Calculated properties

formula	symmetry	case	method	result
(100) Cs₅ClBr₄ surface	I4/m, no. 87	d_slab = 22.6 Å	PET-OMAD-S (machine-learned potential)	γ_surf 0.11 J/m2
Li₂AgSn	Fm3̄m, no. 225	-	revPBE	electronic density of states near the Fermi level (within about 0.2 eV) 0.267 states/eV per atom; mean Fermi speed 11.16 10⁵ m/s